r2SCAN predicts that Ca3Ni4As4 in Immm, No. 71 has a net moment of 0.0 μB/atom. PBEsol predicts that TiCuAl in Imma, No. 74 has a net moment of 0.3 μB/atom. r2SCAN gives Fe2Rh2Ga in R-3m, No. 166 a volume of 13 Å³/atom. PBEsol predicts that Ta4N5 in I4/m has a density of 13.30 g/cm³, an energy above competing phases of 29 meV/atom and a states at Fermi level of 0.17 per eV per atom. r2SCAN predicts that YZrNi2 in Pmma has a volume of 18 Å³/atom. HSE06+D3 gives CaPd7Se16O40 in P-1, No. 2 a net moment of 0.0 μB/atom. r2SCAN gives the (110) surface of ScTa4C4 in I4/m a surface energy of 2.5 J/m2. r2SCAN predicts that Sc3IrO7 in C222_1, No. 20 has a largest atomic moment of 0.82 μB, a magnetisation of 0.00 T and a lead of parallel spins over the best other order of -26 meV per magnetic atom. r2SCAN+rVV10 gives the (11-20) surface of LiZnSb in P63mc a surface energy of 0.7 J/m2. HSE06+D3 predicts that Rb3K3Zn4Sn3Se13 in R3m, No. 160 has a net moment of 0.0 μB/atom. r2SCAN gives the (110) surface of Ca3Ti2O7 in Cmc21 a surface energy of 1.1 J/m2. LDA gives the (100) surface of B20 CoSi in P213 (no spin) a work function of 4.8 eV. When CoSi (P213) is measured, the work function is 4.87 eV (polycrystal). r2SCAN gives Cu2SiTeS2 in Imm2 a net moment of 0.0 μB/atom. r2SCAN+rVV10, with faces that a learned potential relaxed and DFT didn't gives SrSb2 in C2/m (face: (1 1 0)) a formation energy of a 5 nm particle, from slabs that a learned potential relaxed and DFT didn't of -0.595 eV per atom. r2SCAN+rVV10 gives Ba2YAg5S6 in C2/m a net moment of 0.0 μB/atom. r2SCAN+rVV10 predicts that AgZn3InS5 in C2221 has a density of 4.55 g/cm³, an energy above competing phases of 18 meV/atom and a cohesive energy of 3.41 eV/atom. the study of adsorption in HSE06+D4 (starting from r2SCAN's structures) predicts that BaNb2O6(010) in Pbam, No. 55 has an adsorption energy of OH by HSE06+D4 of 2.096 eV. r2SCAN predicts that InTa7O19(0001) in P-6c2, No. 188 has a surface energy of 1.6 J/m2. r2SCAN gives Ge2Se3 in P2_1/c, No. 14 a shear modulus of 12 GPa and a Young's modulus of 29 GPa. Experimentally, Ge2Se3 (amorphous) has a shear modulus of 8.86 GPa (glass, listed for glass transition range). r2SCAN gives 3R delafossite YCuO2 a density of 5.00 g/cm³, an energy above competing phases of 21 meV/atom and a cohesive energy of 6.00 eV/atom. HSE06 gives KLiMgTe2 in I-4m2, No. 119 a calculated least direct gap of 3.17 eV and a calculated band gap with spin-orbit coupling of 2.86 eV. r2SCAN predicts that Rh4Ge in Cmmm, No. 65 (remark: the magnetic order is undecided) has a net moment of 0.4 μB/atom. r2SCANh predicts that sulvanite Cu3NbTe4 in P-43m, No. 215 has an energy of formation of -0.4 eV/atom. r2SCAN gives La5Cu2 in C2/c a calculated band gap of 0.0 eV. r2SCAN gives Sc6AsSe5(131) in C2/m, No. 12 a surface energy of 0.6 J/m2. G0W0@r2SCAN (with r2SCAN's spin-orbit coupling added) gives AgIn3P2Te2 in P-4m2, No. 115 a calculated least direct gap by G0W0 with spin-orbit coupling of 0.60 eV and a calculated excess of the least direct gap over the band gap by G0W0 with spin-orbit coupling of 0.00 eV. r2SCAN gives La2Cu9In3 in Pnnm, No. 58 a shear modulus of 42 GPa and a Young's modulus of 110 GPa. r2SCAN gives Y5In2O in Pnma a volume of 25 Å³/atom. r2SCAN gives MgB2C2(001) in Cmce, No. 64 a work function of 3.7 eV. the study of a defect (r2SCAN, against HSE06's band edges, with one trapped carrier's self-interaction removed) predicts that N at the O position in Bi2(SeO3)2(SeO4) in C2/c, No. 15 has a defect's formation energy in mid-gap, under the growth that favours it of 4.08 eV. r2SCAN+rVV10 gives LiSO3F in C2/m, No. 12 a net moment of 0.0 μB/atom. r2SCAN predicts that ScRh2Cd(110) in Fm-3m, No. 225 has a surface energy of 1.6 J/m2.